r2SCAN run on Ta₃PdCu (No. 107) finished: shear modulus = 77.7 GPa, Young's modulus = 207 GPa, Poisson ratio = 0.33, density = 14.7 g/cm³, hydrostatic bulk modulus = 207 GPa, universal anisotropy index = 0.70
r²SCAN+rVV10 run on Tl2AgRuCl6 (C2/m) finished: net moment = 0.00 μB per atom
r²SCAN+rVV10 run on La₈PtP₃Te₄ (No. 166) finished: mean Bader charge (La) = 1.60 e, mean Bader charge (Pt) = -1.98 e, mean Bader charge (P) = -1.85 e, mean Bader charge (Te) = -1.32 e
r2SCAN run on CdGaAsS (R3m) finished: r2SCAN gap without the coupling = 1.00 eV
r²SCAN shifted to the HSE06 gap run on K4Pa3TaN8 (R-3m) finished: refractive index at 589 nm (across c) = 2.76, refractive index at 589 nm (along c) = 2.21
r2SCAN run on CaCu6Al5 (Fddd) finished: width of hyperbolic range = 0.00 eV, mean interband ε2 from 800 to 2500 nm = 49
r²SCAN + SOC run on trirutile LiFe₂F₆ (No. 136) finished: orbital moments (spins along c, Fe) = 0.035 μB, orbital moments (spins along a, Fe) = 0.028 μB
r2SCAN run on Fe2RhSi (F-43m) finished: colour CIELAB (L*) = 81, colour CIELAB (a*) = 0.00, colour CIELAB (b*) = 12, colour CIELAB (C*) = 12
r2SCAN run on Li₂CdZnF₆ (No. 146) finished: electrons per atom (filled shells, Cd 4d) = 9.9, band centre from the valence band top (filled shells, Cd 4d) = -5.09 eV, electrons per atom (filled shells, Zn 3d) = 10, band centre from the valence band top (filled shells, Zn 3d) = -2.59 eV, electrons per atom (filled shells, F 2p) = 5.8, band centre from the valence band top (filled shells, F 2p) = -2.13 eV
r²SCAN+rVV10 run on ZrTeSe (No. 156) finished: interband ε2 (0.5 eV) = 0.04, interband ε2 (0.75 eV) = 4.6, interband ε2 (1 eV) = 8.0, interband ε2 (1.25 eV) = 13, interband ε2 (1.5 eV) = 25, interband ε2 (2 eV) = 10
r2SCAN run on Ca₆Ag₅Si (No. 65) finished: reflectance (450 nm) = 47 %, reflectance (550 nm) = 63 %, reflectance (633 nm) = 70 %, reflectance (650 nm) = 70 %
r²SCAN+U run on TlHgPuBr₆ (No. 163) finished: site moments (Pu) = 4.81 μB